| Formula | Symmetry | System | Functional | Result |
|---|---|---|---|---|
| SrPbTiSnO6 | Pmm2 | under biaxial strain of +3% in the (001) plane | DFT (LDA) | hole mass (harmonic mean over directions) 0.773 m_e; mean in-plane stress, positive in tension 8.802 GPa |
| BaSrZrPbO6 | F-43m | - | DFT-PBEsol | volume 14.8 Å³ per atom |